## rhombohedral Sr₂AuN in R3m
r²SCAN results
elastic stiffness constant C11: 78.0 GPa
elastic stiffness constant C12: 34.0 GPa
elastic stiffness constant C13: 29.3 GPa
elastic stiffness constant C33: 91.4 GPa
elastic stiffness constant C44: 25.8 GPa
elastic stiffness constant C14: 0.4 GPa

## tetragonal Zr₈Si in I4/mmm
r²SCAN results
elastic stiffness constant C11: 147 GPa
elastic stiffness constant C12: 76.6 GPa
elastic stiffness constant C13: 84.1 GPa
elastic stiffness constant C33: 127 GPa
elastic stiffness constant C44: 55.5 GPa
elastic stiffness constant C66: 27.9 GPa

## C20H12FeN8Pd in P-1
r2SCAN+rVV10 results
elastic stiffness constant C44: 2.6 GPa
elastic stiffness constant C55: 6.0 GPa
elastic stiffness constant C66: 52.6 GPa
elastic stiffness constant C14: -2.4 GPa
elastic stiffness constant C15: 7.3 GPa
elastic stiffness constant C16: -2.7 GPa

## SrAgCrSe3 in P21/m
r²SCAN results
elastic stiffness constant C44: 29.4 GPa
elastic stiffness constant C55: 19.6 GPa
elastic stiffness constant C66: 39.5 GPa
elastic stiffness constant C15: -8.2 GPa
elastic stiffness constant C25: -2.6 GPa
elastic stiffness constant C35: 9.6 GPa